1T-NbS$_{2}$ by HISS -> density of states within about 0.4 eV of the Fermi level 0.435 states/eV per atom